Simulation summary

| compound | space group | theory | result |
|---|---|---|---|
| Y2Pd4In3 | Cmce, No. 64 | r²SCAN | closest Pd–In contact distance 2.66 angstrom; closest Y–Pd contact distance 2.95 angstrom |
| KVNiAs2 | I-4m2 | r²SCAN | closest Ni–As contact distance 2.39 angstrom; closest V–As contact distance 2.39 angstrom; closest K–As contact distance 3.45 angstrom |
| DyVO4 | I41/a | r²SCAN | closest V–O contact distance 1.72 angstrom; closest Dy–O contact distance 2.35 angstrom |
| LaIrCuSi2 | I-4m2 | r²SCAN | closest Cu–Si contact distance 2.42 angstrom; closest Ir–Si contact distance 2.42 angstrom; closest La–Si contact distance 3.20 angstrom |